Within HSE06+D3(BJ), a neutral selenium self-interstitial in TaSn2S4Se2 in C2/m (pure-element reservoirs, 27-atom supercell) (remark: doubtful: it includes the strain energy of another functional's geometry) is found to have a formation energy of 1.05 eV.
Within HSE06, a neutral hydrogen self-interstitial in KHBr2 in P63/mmc (pure-element reservoirs, 32-atom supercell) (remark: doubtful: two programs disagree under PBEsol) is found to have a formation energy of 1.23 eV.
A neutral vacant yttrium site (next to 8 Mg and 6 Y) in Mg2Y3Sc in P4/mmm (pure-element reservoirs, 54-atom supercell) was studied in HSE06 (remark: doubtful: it includes the strain energy of another functional's geometry), where its formation energy equals 1.95 eV.
A neutral Ga-on-Sb antisite (site 3 of 4) in InGa6P3Sb4 in Cm (42-atom cell, from the pure elements) was studied in PBEsol (remark: doubtful), where its formation energy equals 0.89 eV.
Within PBEsol, a neutral Nb-on-Al antisite in Nb2V3Al in R-3m (24-atom cell, from the pure elements) is found to have a formation energy of 1.09 eV.
A neutral platinum-on-aluminum antisite in HfPtAl in P31m (pure-element reservoirs, 27-atom supercell) was studied in r2SCAN, where its formation energy equals -0.22 eV.
Within r2SCAN, neutral interstitial hydrogen in Ti2V8GeSi5 in P1 (pure-element reservoirs, 32-atom supercell) is found to have a formation energy of -0.27 eV.
Within r2SCAN, a neutral vacant platinum site in TiMo5PtAl in Pmm2 (pure-element reservoirs, 32-atom supercell) is found to have a formation energy of 4.23 eV.
Within PET-OMat-S (machine-learned potential), a neutral Pd vacancy in Rh2PdSb in I4/mmm (32-atom cell, from the pure elements) is found to have a formation energy of 0.33 eV.
A neutral Hg vacancy (site 2 of 2) in CdHg2Zn3Se6 in Pmm2 (24-atom cell, from the pure elements) was studied in r2SCAN, where its formation energy equals 2.56 eV.
Within r2SCAN, neutral interstitial hydrogen in Ba2SrAg6 in P-31m (pure-element reservoirs, 27-atom supercell) is found to have a formation energy of -0.03 eV.
A neutral Au-on-Pd antisite in Pd2Au in I4/mmm (27-atom cell, Pd-rich) was studied in PET-OMAD-S (machine-learned potential), where its formation energy equals -0.01 eV.